At the ωB97M-V/SMD//B3LYP-D4 level, the aqueous oxidation of the Ge-Si bond of GeH(GeH3)(SiH3)-SiH3 (a cluster model of SiGe) by H2O2 (3 further explicit waters, etchant at 1 mol/L, an alternative to the lowest path found, one-step oxidation) (remark: this method missed its lab check; ωB97M-V's barriers for Ge and SiGe are far above those from measured etch rates) shows a ΔG‡(25 °C, largest rise from reactants or any earlier minimum) of 138.7 kJ mol⁻¹.
According to HSE06 ΔSCF on r²SCAN geometries, an O atom (neighbours Ga at 1.83 Å (which has 4 O), In at 2.03 Å (6 O), In at 2.13 Å (5 O); 3.92 Å from the defect) at interstitial H (charge -1; as H on metal; nearest metals Ga at 1.5 Å, Ga at 2.5 Å, Ga at 2.6 Å, Zn at 3.2 Å and Ga at 3.4 Å) in a-InGaZnO4 (low density, 5.53 g/cc) (remark: not checked against measurements; a learned potential made the glass; usually not the lowest form at this charge; includes a lasting rearrangement of the glass; without the cell's charged background, about 0.2 eV higher per unit of positive charge) has a ΔBE(O 1s) relative to the O mean in the defect-free film of -0.28 eV.
According to PBE0-D3(BJ)//ωB97X-D3(BJ), the electron-induced dipolar dissociation of gaseous C3F3 into F⁻ and CFCCF⁺ (parent molecule: trifluoropropargyl radical) (remark: not checked against measurements) has a 0 K thermochemical limit for the reaction of 10.38 eV.
At the BEEF-vdW on rev-vdW-DF2 geometries level, an ordered monolayer of the thiol C11H25NS (R-SH → RS* + ½ H2, R = 11-aminoundecyl) on (111) face of bare gold (3.92 × 10¹⁴ molecules/cm², 2 per cell) (remark: not checked against measurements; without the herringbone reconstruction) shows a Φ_bare of 5.39 eV.
According to rev-vdW-DF2, NH3 adsorbed on Ni(111) (remark: this method missed its lab check on binding energies) has an adsorption free energy in the harmonic approximation at 200 °C and 10 Pa of 0.14 eV, an adsorption free energy in the harmonic approximation at 300 °C and 10 Pa of 0.35 eV and an adsorption free energy in the harmonic approximation at 400 °C and 10 Pa of 0.56 eV.
According to HSE06 ΔSCF on r²SCAN+rVV10 geometries, a surface O atom (bonded to 2 Hf, and to Hf of the adsorbate; 0.5 Å below the adsorbate-free surface's top heavy atom; one of 2 alike) beside the adsorbed product of the step O-H* + (O)2Hf(NEtMe)2* → (O)3Hf(NEtMe)* + HNEtMe (earlier: Hf(NEtMe)4 binds at O-H and loses NEtMe as HNEtMe, then the grafted group loses NEtMe as HNEtMe to another O-H) on hydroxylated monoclinic HfO2(-111), with 2.3 terminal OH and 2.3 bridging OH per nm² (coverage 0.76 per nm²) (remark: its lab check passed, but had no case like this; the product may have lower forms) has an O 1s binding energy (referenced to the vacuum level of the adsorbate-free surface, calibrated to one measured line) of 535.56 eV and a ΔEB(O 1s) relative to the substrate line of 0.36 eV.
At the HSE06 (partly with r²SCAN force constants) + T-matrix and Boltzmann transport level, aluminum substituting for indium in cubic InP [F-43m, No. 216] (neutral charge state) (remark: the same calculation in r2SCAN missed its lab check) shows a critical defect concentration for a 10% drop in κL at room temperature of 7.6e+18 cm^-3 and a critical defect concentration for a 50% drop in κL at room temperature of 1.1e+20 cm^-3.
At the DFT (r2SCAN) level, an O atom (bonded to 1 In, 1 Ga and 1 Zn; 2.73 Å from the defect) at an O vacancy holding two H (charge +2; as one H on metal and a hydroxyl; the missing O was bonded to 2 In and 2 Ga; nearest metals Ga at 1.8 Å, Ga at 2.2 Å, In at 2.4 Å, In at 2.5 Å and Zn at 3.5 Å) in amorphous indium gallium zinc oxide with an atomic ratio of In:Ga:Zn = 4:2:3 (remark: such values missed their lab check; a learned potential made the glass) shows a ¹⁷O QCC (C_Q) of 5.30 MHz and an EFG tensor asymmetry of 0.70.
According to PBE0-D4//rev-vdW-DF2, solid Ni(C12H28NP2Te)2 (C12H28NP2Te has SMILES CC(C)P(N=P([Te-])(C(C)C)C(C)C)C(C)C) (molecular solid, P-1, 1 f.u. per primitive cell) (remark: the same calculation in rev-vdW-DF2 missed its lab check on differences between like compounds; melting and decomposition are ignored; this method overstates metal-organics' vapor pressures, on average over tenfold) has a log₁₀[p_vap(25 °C)/Pa] of -8.1, a log₁₀[p_vap(225 °C)/Pa] of 3.5, a log₁₀[p_vap(275 °C)/Pa] of 5.0, a log₁₀[p_vap(325 °C)/Pa] of 6.3 and a temperature for a sublimation pressure of 1 Torr of 462 K.
At the r²SCAN+rVV10 level, Hf0.5Zr0.5O2 in the tetragonal P42/nmc structure with Ga replacing 6.25% of the cations, charge-balanced by vacancies on 1.56% of the O sites (film constrained in plane to the (111) net of the polar phase, biaxially strained by -2%, own lowest-energy orientation, alloy modeled by one Hf15Zr15Ga2O63 SQS) (remark: not checked against measurements; the tetragonal cell is distorted, and is tetragonal only on average; the cell is held, and may deform if free) shows a mean optical dielectric constant of 4.82.
At the r²SCAN+rVV10//rev-vdW-DF2 level, CH3CH2CH3 adsorbed on the Si-terminated C54 TiSi2(111) surface (remark: the same calculation in rev-vdW-DF2 missed its lab check) shows an energy of adsorption (negative = exothermic) of -0.29 eV and an energy of formation from CH4(g) and H2(g) of 1.21 eV.
At the HSE06 ΔSCF level, an O atom (bonded to 3 Al at 1.76 to 1.93 Å; 5.7 Å into the amorphous Al2O3 from the interface) in a stack of Al2O3 on the In-terminated (001) face of InP (remark: atoms' shifts narrowly missed their lab check; one small model of the interface) shows a ΔEB(O 1s) referenced to the average line position inside the a-Al2O3 layer of -0.59 eV.
At the DFT (r2SCAN) level, H on O's site in bixbyite In2O3 [Ia-3] (charge +1) shows a H off-site displacement Δr of 0.20 Å.
According to DFT (r2SCAN), an isolated 1.1 nm thick (100) slab of cubic Co1 Si1 [P213, No. 198] (20 atomic planes, top and bottom Co/Si-terminated and truncated 0.87 Å above the next Co/Si plane, ordered F adatoms on the top face at a coverage of 5.2 nm⁻², 300 K, in-plane transport along the better-conducting <100> axis, site-projected within atomic spheres) (remark: magnetic here, unlike the bulk, perhaps spuriously; functionals differ widely on its moments) has a relative contribution of atomic layer 18 from the top (silicon) to the ballistic conductance of 1.9 %, a relative contribution of atomic layer 19 from the top (silicon) to the ballistic conductance of 1.5 % and a relative contribution of atomic layer 20 from the top (cobalt) to the ballistic conductance of 8.6 %.
According to dielectric-dependent range-separated hybrid r²SCAN, Sn_S in free-standing monolayer 2H-WS2 (remark: such values missed their lab check) has an E(-/2-) - E_VBM of 2.93 eV, an E_CBM - E(-/2-) of -0.01 eV and a vacuum-aligned ε(-1/-2) of -3.50 eV.
At the HSE06 on r²SCAN+rVV10 geometries level, a coherent rutile TiO2/SnO2 multilayer with periodic (001) stacking (1:3 cation layers per repeat, no external stress) (remark: not checked against measurements) shows an excess energy over the rutile end members, 0.25 TiO2 + 0.75 SnO2 of 68.2 meV per formula unit.
At the harmonic transition-state theory on rev-vdW-DF2 level, the reaction Ru(C6H6)(chd)* → Ru(cyclo[CCHCHCHCHCH])(chd)* + H* on Ru(0001) precovered with 7.5 H per nm² (1.59 nm² cell, chd: 1,3-cyclohexadiene) (remark: this method missed its lab check on clean surfaces' barriers; may be too fast, as any rise to the separated fragments isn't counted) shows a log10 of the forward rate constant in s⁻¹ at 200 °C of 5.6, a log10 of the forward rate constant in s⁻¹ at 300 °C of 7.0 and a log10 of the forward rate constant in s⁻¹ at 400 °C of 7.9.
At the ωB97M(2)//PBE0-D3(BJ) level, the gas-phase reaction Pt(CH3)2(cod) → Pt(CH3)2 + cod (cod: 1,5-cyclooctadiene) (remark: not checked against measurements) shows a ΔrH(298 K) of 259.9 kJ mol⁻¹.
According to r²SCAN with a full core hole, an O atom (neighbours Ga at 1.87 Å (which has 4 O), Ga at 1.95 Å (5 O), In at 2.16 Å (5 O), Zn at 2.24 Å (6 O)) in amorphous indium gallium zinc oxide with an atomic ratio of In:Ga:Zn = 2:2:1 (quenched structure 3, no defects, broadening of 1 eV, energy axis shifted so the ZnO peak matches experiment) (remark: such values missed their lab check; a learned potential made the glass) has an onset energy of the oxygen K-edge NEXAFS spectrum at the 0.25 Mb level of 532.32 eV, a center of gravity of the O K-edge absorption from 528 to 548 eV of 538.83 eV, an E_peak (O K-edge XAS, peak 1 of 3) of 535.4 eV, an O K-edge XAS peak position (peak 2 of 3) of 540.4 eV and an oxygen K-edge NEXAFS peak position (3rd peak out of 3) of 545.2 eV.
At the r²SCAN+rVV10 level, the clean Cu(110) surface after uptake of 5.6 F atoms/nm² (0.72 nm² supercell) (remark: from a provisional projection) shows an average ICOHP of the F-Cu bonds for added F coordinated to 2 Cu of -1.72 eV and a mean F-Cu bond order (ICOBI) for added F bonded to 2 Cu of 0.19.
According to ωB97M-V//r²SCAN+rVV10, octylphosphonic acid adsorbed on amorphous Al2O3 with 7.2 OH/nm² (surface cell area 2.22 nm²) (remark: not checked against measurements; includes a surface proton's move; one patch of a glass that a learned potential made; the slab has a lower form) has a molecular adsorption energy (negative if bound) of -2.87 eV.
At the r²SCAN on r²SCAN+rVV10 geometries level, a freestanding (010)-oriented Hf0.5Zr0.5O2 thin film 8 cation layers thick, cut from the ferroelectric orthorhombic Pca2_1 phase (both faces modified, each with 2 × (2 F replacing one O) per 27 Å² cell, Hf and Zr occupying alternate planes, polar along c) (remark: not checked against measurements) shows a specific surface energy (mean of both faces, relative to the crystal and free HF and H2O at 0 K) of -1.22 J/m2, an energy measured from bulk monoclinic (P21/c) and reservoirs of free HF and H2O at 0 K of -198.9 meV per cation, an energy of the parent bulk crystal relative to the bulk monoclinic (P21/c) phase of 54.6 meV per cation, a ΔE per O → 2 F exchange vs. the bare slab (HF in, H2O out, negative if favorable) of -2.640 eV and a magnitude of the vacuum potential step across the slab of 0.00 eV.
At the rev-vdW-DF2 level, O substituting for one Si atom at a depth of 3.3 Å in Ni/Si-terminated NiSi(010) (lattice constants ordered b < a < c, oxygen displaced from the site upon relaxation) shows a vertical offset of O above the highest atoms of the clean substrate of -3.42 Å, a displacement Δr of O from its nominal lattice site of 0.86 Å, a shortest d(O–Si) of 1.83 Å, a shortest d(O–Ni) of 2.01 Å, a partial charge on O from Bader analysis of -1.42 e and a maximum host-atom displacement Δr_max of 0.38 Å.
According to optB88-vdW//rev-vdW-DF2, SiC* on Si-terminated CoSi2(111) (remark: the same calculation in rev-vdW-DF2 missed its lab check) has a reaction energy to form it from the gases CH4, SiH4 and H2 of 2.26 eV.
At the transition-state theory on r²SCAN+rVV10 level, triethylaluminium adsorbed on a full inhibitor layer of (dimethylamino)trimethylsilane (bound by SiMe3(NMe2) + H* → SiC3H9* + C2H7N; 0.7 per nm²) on methylated amorphous SiO2 with 2.8 Si-CH3/nm² and 1.4 OH/nm² (model of SiOCH) (surface cell area 1.45 nm²) (remark: not checked against measurements; one patch of a glass that a learned potential made; the slab may have a lower form; with estimated vibrations) shows an Arrhenius activation energy Ea,des for desorption of the intact molecule, T = 250 °C of 0.78 eV, a log10(ν_des / s⁻¹) for desorption of the intact molecule at 250 °C of 19.5, a log10 of the molecular desorption rate constant in s⁻¹ at 150 °C of 10.2 and a log10 of the molecular desorption rate constant in s⁻¹ at 250 °C of 12.0.
According to r²SCAN+SOC, tetragonal Bi8 I1 Ni8 S1 [P4, No. 75] (at the r2SCAN equilibrium geometry) has an areal ballistic conductance for transport normal to the (001) plane of 0.404 ×10¹⁵ S/m², an areal ballistic conductance for transport normal to the (100) plane of 0.130 ×10¹⁵ S/m², an areal ballistic conductance for transport normal to the (110) plane of 0.138 ×10¹⁵ S/m², an areal ballistic conductance for transport normal to the (101) plane of 0.376 ×10¹⁵ S/m² and an areal ballistic conductance for transport normal to the (111) plane of 0.353 ×10¹⁵ S/m².
According to TASK on r²SCAN geometries, germanium (space group Fd-3m) substitutionally doped with boron to 3.4×10²⁰ atoms/cm³ (0.781 atomic percent) (neutral dopants in a periodic supercell, undoped r2SCAN lattice parameters, without SOC, CBM taken at L) (remark: not checked against measurements) has a band velocity at the Fermi surface normalized to the undoped band's (corrected for the dopant array's band folding) of 0.99, a spectral weight of the unfolded band at the Fermi surface of 99 %, a B character of the band at the Fermi surface of 0.7 % and a projected weight of the undoped band on the atom to be replaced, at the Fermi surface of 0.8 %.
At the PBE0-D3(BJ)//ωB97X-D3(BJ) level, an intermediate of the gas-phase reaction HfCpCl3 + SiH3OSiOSiH3 → Hf(SiCl(OSiH3)2)CpCl2 (singlet, with both the old and the new bonds; second reactant: a molecular model of a twofold Si, which is a silylene; surface modeled: silica) (remark: not checked against measurements) shows a relative enthalpy at 298 K (vs. separated reactants) of -72.5 kJ mol⁻¹.
According to DFT (LDA), wurtzite Al0.75Sc0.25N with 8.33% Be on the cation sublattice and 8.33% O on the anion sublattice (cell and ions relaxed to zero stress, single Al32Sc12Be4N44O4 SQS cell) (remark: the same calculation in HSE06 missed its lab check) has a calculated E_gap (counting any defect levels) of 3.33 eV.
According to RPBE, RuAl [Pm-3m] (in tension along [110], other stresses relaxed) (remark: the same calculation in r2SCAN missed its lab check; in r2SCAN an instability sets in before the peak) has an ideal strength in tension (first peak of the true stress vs. strain curve) of 32.9 GPa.
At the r²SCAN molecular dynamics level, one impact of a neutral 8 eV He atom on bare W(100) slab (normal incidence, impact parameters 1.63 Å to top-layer W and 1.06 Å to W at depth 1.5 Å, slab at 0 K, depth measured from the topmost host atom, positive inward) (remark: one trajectory, not a mean) shows an E_kin of the projectile at 23.4 fs of 1.11 eV, an E_kin of the projectile at 26.6 fs of 1.44 eV, an E_kin of the projectile at 39.5 fs of 3.39 eV, an E_kin of the projectile at 48.3 fs of 5.89 eV, an E_kin of the projectile at 52 fs of 6.54 eV and an E_kin of the projectile at 59.2 fs of 6.92 eV.
At the r²SCAN+rVV10 level, the band of the Si-Si stretch of SiH3 bonded to Si (mixed with the motion of the slab's own bonds; one mode per cell) at the reacting site after the step SiH4(g) → SiH3* + H* (at two bonded surface atoms (bare Si and bare Si)) on otherwise H-terminated Si(110) (1.3 nm² surface cell) (remark: the product may have lower forms; less sure, as it couples to atoms that were held) shows a contribution of the assigned motion to the band of 71 %.